First-principles data

formula	space group	case	functional	remark	substitutional energy [eV]
tetragonal ordered In₀.₁₂₅Ga₀.₆₂₅Al₀.₂₅N	P4̄m2	Si_{N} (next to 1 Al and 3 Ga), 1 in 16	r2SCAN+rVV10	-	5.78
orthorhombic Cs₂TiP₂	Ibam	vanadium replacing titanium, 1 in 6	DFT-PBEsol	-	1.07
Si-III	-	As_{Si}, 1 in 64	DFT (LDA)	doubtful: it includes the strain energy of another functional's geometry	0.32
TaNb2CN2	P3m1	O substituting for C (site 1 of 2), 1 in 8	DFT-PBEsol	-	-2.25
InGa3N2As2	Cmm2	C substituting for N, 1 in 8	SevenNet-l3i5 (machine-learned potential)	-	0.92
tetragonal ZrNi₂Si₂	I4/mmm	Pb_{Ni}, 1 in 10	DFT (r2SCAN)	-	4.82
Y5Co2Si	Fmmm	Hf substituting for Y (5-fold site), 1 in 20	DFT (r2SCAN)	doubtful: it includes the strain energy of another functional's geometry	0.29
LiO₂Cl	-	S_{Cl} in a sheet, 1 in 8	hybrid DFT (HSE06)	-	-2.80
wolframite-type InVO₄	P2/c	Re_{In}, 1 in 4	TPSS	doubtful: it includes the strain energy of another functional's geometry	1.51
Au2CuAlTe4	I-42m	Zn substituting for Cu, 1 in 4	DFT (r2SCAN)	-	-0.73
tetragonal Sr₂Au₃Al₄Sb	P4̄m2	In_{Au} (4-fold site), 1 in 12	PET-MAD-S 1.6 (machine-learned potential)	-	0.51
orthorhombic Ga₃NAs₂	C222₁	Pb_{Ga} (next to 2 N), 1 in 12	DFT (LDA)	doubtful: it includes the strain energy of another functional's geometry	1.87
Heusler FeCo₂Ge	Fm3̄m	Zr_{Fe}, 1 in 8	DFT (r2SCAN)	doubtful: it includes the strain energy of another functional's geometry	-0.14
monoclinic CaLa₂Se₄	P2/m	Na_{Ca}, 1 in 4	BLYP	doubtful: it includes the strain energy of another functional's geometry	2.58
Ti₂AlC MAX phase	P6₃/mmc	Au_{Ti}, 1 in 16	DFT (LDA)	doubtful: it includes the strain energy of another functional's geometry	3.32
tetragonal HfMnAu₄	P4/mmm	Zr_{Hf}, 1 in 4	DFT (r2SCAN)	-	-0.05
Sr2AgGa3Al4	P-4m2	Cd substituting for Ag, 1 in 4	DFT-PBEsol	-	0.25
rhombohedral RbK₂BiI₆	R3	Cs_{K} (site 1 of 2), 1 in 8	r2SCAN+D4	doubtful: it includes the strain energy of another functional's geometry	-0.16
InBi	P4/nmm	S substituting for Bi, 1 in 16	DFT (r2SCAN)	doubtful: it relaxed to a cell whose proportions differ from the given one's by over 8%	-0.83
orthorhombic Sc₃In₅	Cmmm	Ga_{In} (site 3 of 3), 1 in 20	DFT (r2SCAN)	-	0.04
tetragonal Sc₂TiSnN	P4/mmm	As_{N}, 1 in 6	r2SCAN+D3(BJ)	-	3.79
monoclinic As₂SSe₂	C2/m	Sb_{As} (6-fold site), 1 in 12	rVV10	-	-0.19
tetragonal Sr₂ZrAlO₆	I4/mmm	S_{O}, 1 in 18	DFT-PBEsol	-	3.57
orthorhombic Zr₅Rh₂Pt	Fmmm	Fe_{Rh}, 1 in 8	r2SCAN+rVV10	doubtful: it includes the strain energy of another functional's geometry	1.70
V₂AlC MAX phase	P6₃/mmc	Zr_{V}, 1 in 16	AM05	doubtful: it includes the strain energy of another functional's geometry	0.57
tetragonal PtS	P4₂/m	Ca_{Pt} (site 1 of 3), 1 in 16	DFT (LDA)	doubtful: it includes the strain energy of another functional's geometry	-1.85
orthorhombic ordered CuIn₀.₅Ga₀.₅O₂	Imm2	S_{O} (site 4 of 4), 1 in 16	SevenNet-0+D3(BJ) (machine-learned potential)	-	2.19
orthorhombic SrMg₄Zn	Pmma	Ag_{Mg} (next to 6 Mg, 4 Sr and 2 Zn), 1 in 16	vdW-DF-cx	doubtful: it includes the strain energy of another functional's geometry	0.01
tetragonal Mo5Si3	I4/mcm	Sb substituting for Si (next to 8 Mo and 2 Si), 1 in 18	hybrid DFT (HSE06)	doubtful: it includes the strain energy of another functional's geometry	3.24
orthorhombic PtAu₃	Pmm2	Ni_{Au} (site 1 of 3), 1 in 24	hybrid DFT (HSE06)	-	0.55
Bi2Te3-type In₂Te₃	R3̄m	Hg_{In}, 1 in 14	TM	doubtful: it includes the strain energy of another functional's geometry	0.92
tetragonal Sr₂IrAuC	P4/mmm	K_{Sr}, 1 in 12	hybrid DFT (HSE06)	-	1.69